Calculated properties

formula  space group  case  functional  remark  result
InGaAlBAs4  I-4  -  GFN1-xTB (tight binding)  -  volume 20.4 Å3/atom
orthorhombic lanthanum gallium selenide (LaGaSe2)  Pmn21, orthorhombic  -  HSE06 hybrid DFT  without LO-TO splitting  ω_max(Γ) 236 cm^-1
rhombohedral tin silicide (SnSi3)  R3m, rhombohedral  (0001) in-plane biaxial strain of -0.8%  HSE06 hybrid DFT  -  calculated energy band gap 0.60 eV
ZrNiCuZn  F-43m  on the lattice of TiNiCuZn  r2SCAN-L  -  N(E) within ~0.2 eV of EF 0.752 states/eV per atom; Fermi velocity averaged over the Fermi surface 3.422 10⁵ m/s; maximum atom-resolved spin moment 0.001 μ_B
monoclinic Pd2AuSn2 intermetallic  C2/m, monoclinic  -  HSE06 hybrid DFT  -  N(E) within ~0.4 eV of EF 0.256 states/eV per atom
YPt6B2  P6/mmm  -  HSE06 hybrid DFT  doubtful: it includes the strain energy of another functional's geometry  ΔEf -0.84 eV atom⁻¹
tetragonal Al3 As2 N1  I-4m2, tetragonal  -  DFT (PBEsol)  -  calculated energy band gap 0.22 eV
hexagonal iron carbodiimide (FeCN2)  P-6m2, hexagonal  -  DFT (PBEsol)  -  ΔEf 0.18 eV atom⁻¹
cubic Ba2 Cr1 O6 Sb1  Fm-3m, cubic  (111) in-plane biaxial strain of +1.5%  r2SCAN meta-GGA  -  net magnetic moment μ 0.30 μB per atom
tetragonal Cl2 Mn1 O2 Sr2  I4/mmm, tetragonal  -  HSE06 hybrid DFT  -  net magnetic moment μ 0.71 μB per atom
Ti2InSi  P4/mmm  -  DFT (PBEsol)  -  lowest q = 0 optical phonon frequency ν_opt (minus sign if imaginary) 114.2 cm^-1; ab-plane electron-phonon resistivity at 300 K 22.51 μΩ-cm; phonon resistivity ρph parallel to c at T = 300 K 47.01 μΩ-cm; electron-phonon coupling constant λ 0.339; electronic MFP λe (T = 300 K) 6.120 nm
orthorhombic Cd1 Se1 Te1 Zn1  I212121, orthorhombic  -  PET-MAD-S 1.6+D3(BJ) (machine-learned potential)  -  volume 28.0 Å3/atom
cubic dinickel silicide (Ni2Si)  Fm-3m, cubic  -  DFT (PBEsol)  without LO-TO splitting  ω_max(Γ) 406 cm^-1
CdZn4Te5  R3m  -  Stillinger-Weber (force field)  -  elastic stiffness constant C44 17.44 GPa; Poisson's ratio νH in the Hill approximation 0.321; longitudinal acoustic velocity (polycrystalline average) 3.682 km/s; transverse wave speed cT in a polycrystalline solid 1.890 km/s; θD^el 204.1 K
cubic Pd3Ag intermetallic  Pm-3m, cubic  (001) in-plane biaxial strain of -1.5%  LAK  doubtful  Fermi velocity averaged over the Fermi surface 3.137 10⁵ m/s
CsKH2  R3m  -  SevenNet-0 (machine-learned potential)  -  ΔEf -0.18 eV atom⁻¹
tetragonal As1 Ca2 Na1 O1  P4/mmm, tetragonal  -  DFT (PBEsol)  -  elastic stiffness constant C13 19.97 GPa; elastic stiffness constant C33 132.4 GPa; elastic stiffness constant C44 41.28 GPa; Poisson's ratio νH in the Hill approximation 0.188; longitudinal acoustic velocity (polycrystalline average) 6.136 km/s; transverse wave speed cT in a polycrystalline solid 3.803 km/s
hexagonal La3Rh2In3 intermetallic  P-62m, hexagonal  -  DFT (PBEsol)  -  K0 75 GPa
orthorhombic yttrium scandium gallium nitride (Y2ScGaN4)  Pmmm, orthorhombic  same cell size and shape as Y2ScInN4  vdW-DF3-opt1  -  calculated minimum direct band gap 0.338 eV
orthorhombic Ca1 O8 Te1 Zr2  Cmmm, orthorhombic  -  HSEsol  -  transverse wave speed cT in a polycrystalline solid 4.141 km/s; θD^el 593.7 K
RbKHgTe  I-4m2  -  r2SCAN meta-GGA  -  ⟨ε∞⟩ 5.692; directionally averaged long-wavelength refractive index 2.386; double refraction (ne − no) 0.000
CoGa  P213  -  r2SCAN+rVV10  -  N(E) within ~0.2 eV of EF 0.774 states/eV per atom; DOS spin polarization near EF -54.30 %; maximum atom-resolved spin moment 1.108 μ_B
BaSrYAsO6  F-43m  -  r2SCAN meta-GGA  -  total (electronic + ionic) dielectric constant 23.5
hexagonal strontium gold arsenide (SrAuAs)  P63/mmc, hexagonal  -  PET-OMat-S (machine-learned potential)  -  ΔEf -0.93 eV atom⁻¹
tetragonal Ca8AgPd3 intermetallic  P422, tetragonal  -  PET-MAD-S 1.6 (machine-learned potential)  -  elastic stiffness constant C44 12.16 GPa; Poisson's ratio νH in the Hill approximation 0.312; longitudinal acoustic velocity (polycrystalline average) 3.903 km/s; transverse wave speed cT in a polycrystalline solid 2.042 km/s; θD^el 222.7 K
MoSnPb  Ima2  -  r2SCAN meta-GGA  -  N(E) within ~0.4 eV of EF 0.492 states/eV per atom; maximum phonon frequency at Γ (simulation cell) 202.5 cm^-1; excess enthalpy over a mechanical mixture of I4/mcm MoSn2 and I4/mcm MoPb2 14.90 meV per atom
A15 iron  -  (001) in-plane biaxial strain of -1.2%  DFT (PBEsol)  without LO-TO splitting  ω_max(Γ) 386 cm^-1
rhombohedral barium magnesium telluride (Ba4MgTe5)  R-3m, rhombohedral  -  DFT (PBEsol)  without LO-TO splitting  ω_max(Γ) 198 cm^-1
triclinic Al1 B2 Ga1 In2 N6  P1, triclinic  -  HSE06 hybrid DFT  -  calculated minimum direct band gap 3.148 eV
orthorhombic P1 Te1 Ti1  Immm, orthorhombic  same cell size and shape as TiPSe  r2SCAN meta-GGA  -  lowest q = 0 optical phonon frequency ν_opt (minus sign if imaginary) 139.8 cm^-1
tetragonal At1 Ba4 Cl3 H4  I4mm, tetragonal  -  DFT (PBEsol)  -  total (electronic + ionic) dielectric constant 11.8
Mg6CdO7  I4/mmm  -  DFT (PBEsol)  -  CBM effective mass 0.41 m_e